When neutral antisite Ge on the Si sublattice (site 4 of 6) in Si2CGe [Cm, No. 8] (calculated in a cell of 36 atoms) is calculated with DFT (r2SCAN), the density of states within about 0.4 eV of the Fermi level is 0.165 states/eV per atom. We ran DFT (r2SCAN) on Al on the Sn site in Sn2CGe [P-4m2, No. 115] (sublattice concentration 1/16) and found that its density of states within about 0.4 eV of the Fermi level is 0.176 states/eV per atom. We ran GFN1-xTB (tight binding) on N on the C site (site 5 of 8) in MoSi7C8 [R3m, No. 160] (with 4.17% nitrogen) and found that its density of states within about 0.4 eV of the Fermi level is 0.152 states/eV per atom. When N on the Se site in NbWS2Se2 [P-6m2, No. 187] (with 12.5% nitrogen) is calculated with GFN1-xTB (tight binding), the density of states within about 0.4 eV of the Fermi level is 0.518 states/eV per atom. When a neutral H interstitial in HfTiSe4 [P-3m1] (24-atom cell) is calculated with DFT (LDA) (remark: doubtful), the density of states within about 0.4 eV of the Fermi level is 0.289 states/eV per atom. When PbZrSe3 [Cm, No. 8] is calculated with DFT (r2SCAN) (remark: doubtful: the average over energy may be far from the value at the Fermi level itself, and can even change the other way), the density of states within about 0.4 eV of the Fermi level is 0.184 states/eV per atom. We ran PW91 on neutral interstitial Sn in zinc-blende Sn0.5Ge0.5 (calculated in a cell of 32 atoms) and found that its density of states within about 0.4 eV of the Fermi level is 0.232 states/eV per atom. We ran DFT (PBEsol) on a neutral vacancy on the Tc sublattice in Tc2Al [I4/mmm, No. 139] (calculated in a cell of 27 atoms) and found that its density of states within about 0.4 eV of the Fermi level is 0.569 states/eV per atom. When S on the N site (next to 3 Mo and 3 Nb) in Nb2MoN3 [P-6m2, No. 187] (sublattice concentration 1/12) is calculated with DFT (PBE), the density of states within about 0.4 eV of the Fermi level is 0.339 states/eV per atom. When H on the N site (site 1 of 2) in Hf2CN [P2/m, No. 10] (sublattice concentration 1/6) is calculated with SCAN, the density of states within about 0.4 eV of the Fermi level is 0.213 states/eV per atom. When TaWSi4 [F222, No. 22] is calculated with DFT (PBEsol), the density of states within about 0.4 eV of the Fermi level is 0.382 states/eV per atom and the highest zone-centre vibration of the computed cell is 440.4 cm⁻¹. We ran DFT (PBE) on Hf2ZrAl [Pmm2, No. 25] and found that its density of states within about 0.4 eV of the Fermi level is 0.940 states/eV per atom. When osbornite (titanium mononitride) is calculated with DFT (PBE), the density of states within about 0.4 eV of the Fermi level is 0.436 states/eV per atom. We ran PBE+D4 on AuCu2AsSe3S [Cm] and found that its density of states within about 0.4 eV of the Fermi level is 0.498 states/eV per atom and its energy of mixing from AuCu2AsS4 and AuCu2AsSe4 in the P-42m structure is -1.064 meV/atom. We ran DFT (PBE) on neutral interstitial Bi in pyrite-type platinum dibismuthide (calculated in a cell of 24 atoms) and found that its density of states within about 0.4 eV of the Fermi level is 0.421 states/eV per atom. When a neutral vacancy on the Ni sublattice in PdNiSi2 [Pmn21, No. 31] (calculated in a cell of 32 atoms) is calculated with DFT (r2SCAN), the density of states within about 0.4 eV of the Fermi level is 0.282 states/eV per atom. When Hf3SnSe8 [P-3m1, No. 164] is calculated with PBE+D3(BJ), the density of states within about 0.4 eV of the Fermi level is 0.177 states/eV per atom, the shear modulus (Hill average) is 19.68 GPa, the Young's modulus (Hill average) is 49.73 GPa, the elastic constant C11 is 97.74 GPa, the elastic constant C12 is 27.55 GPa and the elastic constant C13 is 15.75 GPa. When a neutral vacancy on the H sublattice (10-fold site) in HfVH4 [R-3m, No. 166] (calculated in a cell of 24 atoms) is calculated with DFT (LDA), the density of states within about 0.4 eV of the Fermi level is 0.540 states/eV per atom, the net spin moment of the cell is 0.000 μB and the largest spin moment on one atom is 0.001 μB. When a neutral vacancy on the Na sublattice in NaAlSi [Cmme, No. 67] (24-atom simulation cell, -1% equibiaxial strain parallel to (110)) is calculated with revTPSS, the density of states within about 0.4 eV of the Fermi level is 0.183 states/eV per atom. We ran DFT (r2SCAN) on Mn on the Mo site (site 2 of 2) in Mo3CrN4 [P-6m2, No. 187] (sublattice concentration 1/12) and found that its density of states within about 0.4 eV of the Fermi level is 0.481 states/eV per atom, its spin polarisation near the Fermi level is 26.86 %, its net spin moment of the cell is 5.74 μB and its largest spin moment on one atom is 3.275 μB. We ran r2SCAN+D3(BJ)+SOC on W2ZrMoTe8 [Pm, No. 6] and found that its density of states within about 0.4 eV of the Fermi level is 0.378 states/eV per atom. We ran DFT (PBEsol) on Nb substituting for Ti in TiOsP [P-62m] (16.7% Nb) and found that its density of states within about 0.4 eV of the Fermi level is 0.588 states/eV per atom. When I on the S site (4-fold site) in KCu4S3 [P4/mmm, No. 123] (sublattice concentration 1/12) is calculated with DFT (PBEsol), the density of states within about 0.4 eV of the Fermi level is 0.407 states/eV per atom. When a neutral vacancy on the Hf sublattice in HfSiTe (hafnium silicon telluride) [P4/nmm, No. 129] (calculated in a cell of 24 atoms) is calculated with DFT (LDA), the density of states within about 0.4 eV of the Fermi level is 0.392 states/eV per atom. We ran TPSS on Cl on the N site (next to 1 Ti and 5 Zr) in ordered Hf0.2Zr0.4Ti0.4N [I4/mmm, No. 139] (with 10% chlorine) and found that its density of states within about 0.4 eV of the Fermi level is 0.412 states/eV per atom. When In substituting for Mo (site 2 of 2) in MoN [P63/mmc] (1 in 16) is calculated with DFT (PBE), the density of states within about 0.4 eV of the Fermi level is 0.405 states/eV per atom. When a neutral vacancy on the Ba sublattice in ordered Ba0.5Sr0.5PtAs [P-3m1, No. 164] (calculated in a cell of 24 atoms) is calculated with DFT (PBEsol) (remark: doubtful), the density of states within about 0.4 eV of the Fermi level is 0.636 states/eV per atom. When a neutral vacancy on the Zr sublattice in ordered Hf0.25Zr0.25Ti0.5N [Pmm2, No. 25] (calculated in a cell of 32 atoms) is calculated with DFT (PBEsol), the density of states within about 0.4 eV of the Fermi level is 0.309 states/eV per atom. When Pd on a lattice site in α-cobalt metal [P63/mmc, No. 194] (sublattice concentration 1/36) is calculated with DFT (PBEsol), the density of states within about 0.4 eV of the Fermi level is 0.951 states/eV per atom, the spin polarisation near the Fermi level is -51.83 %, the net spin moment of the cell is 56.7 μB and the largest spin moment on one atom is 1.695 μB. We ran WC on RuPt2 [Immm, No. 71] and found that its density of states within about 0.4 eV of the Fermi level is 1.443 states/eV per atom. We ran PBE+D3(BJ) on Li2CaAg3 [P-3m1, No. 164] and found that its density of states within about 0.4 eV of the Fermi level is 0.378 states/eV per atom. We ran DFT (PBE) on a neutral vacancy on the Hf sublattice in ordered Hf0.5Zr0.5C [R-3m, No. 166] (calculated in a cell of 32 atoms) and found that its density of states within about 0.4 eV of the Fermi level is 0.292 states/eV per atom.